Calculated properties

When Hg6S2SeTe3 (P3m1) is calculated with Stillinger-Weber (force field), the stiffness matrix element C44 is 15.53 GPa, the polycrystalline Poisson's ratio ν (Hill average) is 0.352, the longitudinal wave speed cL in a polycrystal is 2.964 km/s, the aggregate shear-wave velocity VS is 1.417 km/s and the θD from elastic constants is 153.3 K. When B3AsSb2 (Cm, No. 8) is calculated with AM05, the density of states N(E) averaged over approximately EF ± 0.2 eV is 0.150 states/eV per atom.